First-principles data

optB88-vdW on rev-vdW-DF2 geometries gives an ordered monolayer of the silanetriol C6H8O3Si (O-H* + R-Si(OH)3 → O-Si(OH)2R* + H2O, R = phenyl) on β-phase Si$_{3}$N$_{4}$(0001) (areal densities: OH 6.0 nm⁻², NH 6.0 nm⁻²) (remark: this kind of calculation missed its lab check; the silanes aren't cross-linked) an energetically most favourable coverage on a per-molecule basis, of 2 and 4 of 2.00 molecules/nm².

HSE06 + one-dimensional multiphonon theory gives a Si-on-Ga substitution paired with an As vacancy defect (Si$_{Ga}$–Vac$_{As}$) in gallium arsenide (spin state with total moment 0 μB for defect charge 0 and 1 μB for defect charge -1) (remark: the same atoms are lower as another defect; one vibration describes it poorly; such values missed their lab check badly, and real capture can be far faster) a direct multiphonon-emission cross section for conduction-band electron capture at 300 K, q = 0 of 5.2e-16 cm², a direct multiphonon-emission cross section for conduction-band electron capture at 150 K, q = 0 of 2.6e-16 cm², a direct multiphonon-emission cross section for conduction-band electron capture at 450 K, q = 0 of 5.6e-16 cm², a direct multiphonon electron capture coefficient at 300 K for the defect in charge state 0 of 2.5e-08 cm³/s and a thermal activation energy of σ$_{n}$ near 300 K, electron capture at q = 0 of 0.01 eV.

PBEsol on r2SCAN+rVV10 geometries gives a free-standing (112) slab of tetragonal (P42/nmc) Hf$_{0.5}$Zr$_{0.5}$O$_{2}$ with 8 cation layers (indexed on a 3.6 × 3.6 × 5.2 Å cell, Hf and Zr in alternate planes, in-plane lattice relaxed, with areas as cut, bare) (remark: not checked against measurements; the film left that phase as it relaxed, and what it became depends on the search) a surface excess energy per unit area relative to the parent crystal, averaged over both sides of 1.405 J/m^2, an energy with respect to the bulk monoclinic (P21/c) phase of 508.6 meV per cation and a magnitude of the vacuum-level offset between the two faces of 0.00 eV.

HISS predicts that Au on Hf's site in monoclinic HfO2 [P21/c] (net spin 1 μB at charge -4 and 0 μB at charge -5) (remark: it has rearranged away from the named sites; one charge is never the lowest (negative U); an unsure charge correction; the host also self-traps holes; such barriers missed their lab check, and real ones can be far lower) has a Marcus barrier height for hole trapping at the defect with charge -5 of 2.27 eV.

r2SCAN+rVV10 predicts that perovskite-type SrTiO$_{3}$ in which barium replaces 3 of the strontium atoms in 4 formula units (lowest arrangement found, (001) film at +3% biaxial strain, space group Pmm2) (remark: not checked against measurements; for one orientation of the dopants) has a theoretical band-gap energy of 2.78 eV.

HISS predicts that fluorine interstitial (F_i) in low-density amorphous InGaZnO$_{4}$, density 5.53 g/cc (site occupied as fluoride at defect charge -1, F bound 2.01 Å from Ga and 2.26 Å from In, electron chemical potential at the CBM, ½F$_{2}$ reference state) (remark: a learned potential made the glass; not checked against measurements; one site in one model) has a formation energy in charge state -1 of -3.96 eV.

rev-vdW-DF2 gives fluorine adatom on the (110) face of RhAl with both aluminum and rhodium in the terminating layer a shortest adsorbate-to-substrate F–Al bond distance of 1.70 Å.

HISS gives a Si dangling bond (backed by two N and one O) with added NH2 near the interface of Si4O5N2 on Si(001) (z = 1.9 Å into amorphous Si$_{4}$O$_{5}$N$_{2}$, with z = 0 at interface 1) (remark: one site in one model; the site was built around H, so may be tight; a lower structure may be missing; not checked against measurements) a passivation reaction energy (negative if exothermic) exchanging atoms with N2 molecules and H2 molecules (Fermi level at mid-gap of Si) of -2.79 eV and an energy of passivation by NH$_{3}$ with elimination of 1/2 H$_{2}$ (E$_{F}$ midway between the Si VBM and CBM, negative if exothermic) of -1.56 eV.

scalar-relativistic ωB97M-V predicts that a pair of neutral Na and Ag atoms in vacuum (head-on impact, CM-frame energies, lowest electronic state obtained) (remark: not checked against measurements) has a distance of closest approach r$_{0}$ at E = 1 eV of 1.870 Å, a distance of closest approach r$_{0}$ at E = 3 eV of 1.723 Å, a distance of closest approach r$_{0}$ at E = 10 eV of 1.487 Å, a distance of closest approach r$_{0}$ at E = 30 eV of 1.246 Å, a distance of closest approach r$_{0}$ at E = 100 eV of 0.977 Å and a distance of closest approach r$_{0}$ at E = 300 eV of 0.727 Å.

transition-state theory on HSE06-D3(BJ)//r2SCAN+rVV10 with a CCSD(T) cluster correction gives the reaction H(g) + Cl* → HCl(g) (abstraction by a radical) at a surface Ge atom on Cl-covered Ge(001)-2×1 (2.56 nm² cell) (remark: r2SCAN+rVV10 missed its lab check on barriers) a log₁₀ of the rate of crossing the barrier from the gas, per free site, in s⁻¹, at p = 1 Torr and T = 300 °C of 4.1, a log₁₀ of the rate of crossing the barrier from the gas, per free site, in s⁻¹, at p = 1 Torr and T = 400 °C of 4.4 and a log₁₀ of the rate of crossing the barrier from the gas, per free site, in s⁻¹, at p = 1 Torr and T = 500 °C of 4.7.

optB88-vdW//rev-vdW-DF2 predicts that the surface step SiF$_{4}$(ads) → SiF$_{3}$(ads) + F(ads) on CsCl-structured RuSi(110) with mixed Ru/Si termination (remark: not checked against measurements) has a ΔE of reaction with adsorbates at infinite separation of -0.38 eV.

r2SCAN+rVV10 predicts that a Cl atom (bonded to 3 Ir of the surface) of reacted WCl6 (split into Cl5W (on Ir) and Cl (on Ir)) on pristine Ir(111) (adsorbed at an areal density of 0.98/nm²) (remark: other products may be lower) has a shortest adsorbate–surface Cl–Ir distance of 2.47 Å, a max. Cl-Ir bond length (adsorbate-substrate) of 2.52 Å and a height z (z = 0 at the top heavy atom of the adsorbate-free surface) of 1.9 Å.

r2SCAN + SOC + Boltzmann transport predicts that ScNi2In [Fm-3m] (remark: the same calculation in r2SCAN missed its lab check) has an electron-phonon resistivity ρ$_{e}$-ph at T = 295 K of 14.9 μΩ·cm, an electron-phonon resistivity ρ$_{e}$-ph at T = 373 K of 19.0 μΩ·cm and an electron-phonon resistivity ρ$_{e}$-ph at T = 673 K of 34.7 μΩ·cm.

r2SCAN+rVV10 gives the reaction SiH3Cl(g) → SiH3* + Cl* (dissociative adsorption) at the two atoms of one dimer (bare Si and bare Si) on Si(001)-(2×1):H surface, apart from the reacting sites (2.36 nm² supercell) a TS distance between the two Si atoms that become bonded of 3.01 Å, a transition-state interatomic distance of the Cl–Si bond made in the reaction of 2.34 Å, a TS bond length of the Si–Cl bond that is cleaved of 2.22 Å and a lower limit of the transition-state imaginary frequency of 134 1/cm.

r2SCAN-D4//ωB97X-D3(BJ) gives gaseous CH2=CMeCOOMe (name: methyl methacrylate) (remark: this method's mean absolute error is over its lab check's limit; the ion is at best metastable) an adiabatic electron affinity (AEA) of 0.06 eV.

ωB97M-V//ωB97X-D3(BJ) predicts that the reaction RhI(CO)$_{3}$⁺(g) → Rh(CO)$_{3}$(g) + I⁺(g) (remark: not checked against measurements; includes a large, rough spin-orbit shift) has an E$_{diss}$ at 0 K of 4.41 eV.

CCSD(T)//ωB97X-D3(BJ) gives the H-loss channel forming SiFCl$_{2}$⁻ in DEA to gaseous SiHFCl$_{2}$ (remark: not checked against measurements) a thermodynamic threshold energy at 0 K of 1.26 eV.

r2SCAN+rVV10 gives a vertical heterostructure of bottom MoSe$_{2}$ (AbA), middle WSe$_{2}$ (BcB) and top MoSe$_{2}$ (AbA) monolayers (site letters run upward, cations lowercase and anions uppercase, layers constrained to equal in-plane lattice constants) (remark: not checked against measurements) a fraction of the CBM probability density in layer 2 from the bottom of 0.00 % and a fraction of the CBM probability density in layer 3 from the bottom of 50 %.

r2SCAN+rVV10 gives the band of the O-H stretch of weakly hydrogen-bonded OH bonded to Si (2 modes per cell) at the reacting site before the step O-H* + HfBr4 → O-HfBr3* + HBr on α-cristobalite SiO2(101) with 4.9 single silanols per nm² (1.6 nm² cell) (remark: not checked against measurements) an infrared intensity per cell for polarization perpendicular to the surface of 36 km/mol.

r²SCAN gives ruthenium [P6$_{3}$/mmc] (under (11-22)[11-2-3] shear, all other stress components relaxed) a relative volume change at 1.4% shear strain of 0.1 %, a relative volume change at 3.5% shear strain of 0.2 %, a relative volume change at 7% shear strain of 0.6 %, a relative volume change at 10.5% shear strain of 1.1 %, a relative volume change at 14% shear strain of 1.8 % and a relative volume change at 17.5% shear strain of 2.5 %.

ωB97X-D3(BJ) predicts that gaseous CH2(SiH3)2 (name: 1,3-disilapropane) has a ZPE of 2.106 eV.

transition-state theory on ωB97M-V//r2SCAN+rVV10 predicts that the reaction [C6H6N]* + Mo(CO)6 → [C6H6N]Mo(CO)5* + CO at a full inhibitor layer of aniline (bound by aniline + OH* → C6H6N* + H2O; 4.5 per nm²) on a-Al$_{2}$O$_{3}$ with an OH site density of 7.2 sites/nm² (1.11 nm² supercell, gas pressure 10 Pa) (remark: not checked against measurements; from a constrained structure, not a true saddle; one patch of a glass that a learned potential made; the slab has a lower form; with estimated vibrations) has an Arrhenius activation energy at 250 °C, relative to the adsorbed state of 6.23 eV, a common logarithm of the forward reaction rate coefficient (per second, from the adsorbed state) at 250 °C of -47.7 and a log10 of the reactive sticking probability at 250 °C of -61.3.

RPBE ΔSCF on r2SCAN+rVV10 geometries gives an F atom (bonded to Si; one of 2 alike) of intact adsorbed SiF2 on bare NiAl (110) substrate (adsorbed at an areal density of 1.08/nm²) (remark: its lab check passed, but had no case like this) a F 1s core-level binding energy (CLBE, Fermi-level reference, aligned to one measured peak) of 685.44 eV.

PBE0-D3(BJ)//ωB97X-D3(BJ) predicts that electron-impact cracking of WF$_{5}$(SH) gas to WF$_{4}$(SH)⁺ + F + 2e⁻ (remark: not checked against measurements) has a thermodynamic threshold energy at 0 K of 12.89 eV.